Calculated properties

* gas-phase dissociative ionization e⁻ + FeCp(CO) → Fe(CO)⁺ + Cp + 2 e⁻: PBE0-D3(BJ)//ωB97X-D3(BJ) (remark: not checked against measurements) thermochemical threshold energy at 0 K 10.64 eV
* gas-phase dissociative ionization e⁻ + SrMe → Sr + CH3⁺ + 2 e⁻: PBE0-D3(BJ)//ωB97X-D3(BJ) (remark: not checked against measurements) thermochemical threshold energy at 0 K 11.52 eV
* gas-phase dissociative electron attachment e⁻ + InHMe2 → InMe2⁻ + H: r²SCAN-D4//ωB97X-D3(BJ) (remark: not checked against measurements) thermochemical threshold energy at 0 K 1.72 eV
* dissociative electron ionisation of an isolated GeBr₂I₂ molecule into GeBr₂I⁺, atomic iodine and 2 outgoing electrons: PBE0-D3(BJ)//ωB97X-D3(BJ) (remark: not checked against measurements) thermochemical threshold energy at 0 K 10.31 eV
* dissociative electron ionisation of isolated Mo(NH₂)₄ (products: Mo(NH₂)₃, NH₂⁺, 2 e⁻): ωB97M-V//ωB97X-D3(BJ) (remark: not checked against measurements) thermochemical threshold energy at 0 K 14.11 eV
* gas-phase dissociative electron attachment e⁻ + Ru(CO)4(CNMe) → Ru(CO)3(CNMe)⁻ + CO, CNMe: methyl isocyanide: PBE0-D3(BJ)//ωB97X-D3(BJ) (remark: not checked against measurements) thermochemical threshold energy at 0 K 0.12 eV
* dipolar dissociation (DD) channel e⁻ + YBr₃ → Br⁻ + [YBr₂]⁺ + e⁻ (gas phase): CCSD(T)//ωB97X-D3(BJ) (remark: not checked against measurements) thermochemical threshold energy at 0 K 7.99 eV
* e + Mo(C₆H₆)(CO)₂ → C₆H₆ + Mo(CO)₂+ + 2e (dissociative ionization, gas phase): B2GP-PLYP-D3(BJ)//ωB97X-D3(BJ) (remark: not checked against measurements) thermochemical threshold energy at 0 K 10.41 eV
* gas-phase dissociative ionization e⁻ + MoMe(CO)3 → MoMe(CO)2⁺ + CO + 2 e⁻: CCSD(T)//ωB97X-D3(BJ) (remark: not checked against measurements) thermochemical threshold energy at 0 K 8.83 eV
* gas-phase dissociative ionization e⁻ + Al(nPr)Cl2 → AlCl2⁺ + nPr + 2 e⁻: PBE0-D3(BJ)//ωB97X-D3(BJ) (remark: not checked against measurements) thermochemical threshold energy at 0 K 11.16 eV
* the gas-phase dissociative electron attachment e⁻ + i-C3F7I → i-C3F7⁻ + I, parent molecule: heptafluoro-2-iodopropane: PBE0-D3(BJ)//ωB97X-D3(BJ) (remark: not checked against measurements) thermochemical threshold energy at 0 K -0.32 eV
* gas-phase ion-pair formation e⁻ + HfH(NMe2) → HfH⁺ + NMe2⁻ + e⁻: CCSD(T)//ωB97X-D3(BJ) (remark: not checked against measurements; the spin-orbit correction may lower a closed shell slightly too much) thermochemical threshold energy at 0 K 10.51 eV
* gas-phase dissociative electron attachment e⁻ + MoCl(NCMe) → Mo(NCMe) + Cl⁻, NCMe: acetonitrile: ωB97M-V//ωB97X-D3(BJ) (remark: not checked against measurements; a ground state's spin is unsure) thermochemical threshold energy at 0 K 1.00 eV
* gas-phase dissociative electron attachment e⁻ + SnMeBr2 → SnMeBr + Br⁻: CCSD(T)//ωB97X-D3(BJ) (remark: not checked against measurements) thermochemical threshold energy at 0 K -1.33 eV
* gas-phase DEA reaction RuO₃F + e⁻ → RuO₂F⁻ + O: PBE0-D3(BJ)//ωB97X-D3(BJ) (remark: not checked against measurements) thermochemical threshold energy at 0 K 0.20 eV
* gas-phase dissociative ionization e⁻ + SiH2(OEt) → SiH(OEt)⁺ + H + 2 e⁻: CCSD(T)//ωB97X-D3(BJ) (remark: not checked against measurements) thermochemical threshold energy at 0 K 10.63 eV
* dissociative electron ionisation of an isolated WOF₂ molecule into WF₂⁺, atomic oxygen and 2 outgoing electrons: CCSD(T)//ωB97X-D3(BJ) (remark: not checked against measurements; a large triples correction) thermochemical threshold energy at 0 K 16.06 eV
* gas-phase dissociative ionization e⁻ + MoCpCl(CO)2 → MoCp(CO)2⁺ + Cl + 2 e⁻: ωB97M-V//ωB97X-D3(BJ) (remark: not checked against measurements; a ground state's spin is unsure) thermochemical threshold energy at 0 K 10.74 eV
* gas-phase dissociative ionization e⁻ + Ru(EtCp)Me(CO) → Ru(EtCp)Me⁺ + CO + 2 e⁻: ωB97M-V//ωB97X-D3(BJ) (remark: not checked against measurements) thermochemical threshold energy at 0 K 8.52 eV
* the gas-phase ion-pair formation e⁻ + MnBr(CO)4 → Mn(CO)4⁺ + Br⁻ + e⁻: B2GP-PLYP-D3(BJ)//ωB97X-D3(BJ) (remark: not checked against measurements; a ground state's spin is unsure) thermochemical threshold energy at 0 K 8.00 eV
* gas-phase DEA reaction WO₂I₂ + e⁻ → WOI₂⁻ + O: r²SCAN-D4//ωB97X-D3(BJ) (remark: not checked against measurements) thermochemical threshold energy at 0 K 5.33 eV
* gas-phase dissociative ionization e⁻ + CoCl2(NCMe) → CoCl2⁺ + MeCN + 2 e⁻, NCMe: acetonitrile: ωB97M-V//ωB97X-D3(BJ) (remark: not checked against measurements) thermochemical threshold energy at 0 K 11.67 eV
* gas-phase dissociative ionization e⁻ + furan → C4H3O (SMILES [c]1ccoc1) + H⁺ + 2 e⁻: ωB97M-V//ωB97X-D3(BJ) thermochemical threshold energy at 0 K 18.62 eV
* gas-phase dissociative ionization e⁻ + ZrMe → Zr + CH3⁺ + 2 e⁻: CCSD(T)//ωB97X-D3(BJ) (remark: not checked against measurements; a ground state's spin is unsure; spin-contaminated; an atom's spin-orbit lowering may be too small) thermochemical threshold energy at 0 K 12.38 eV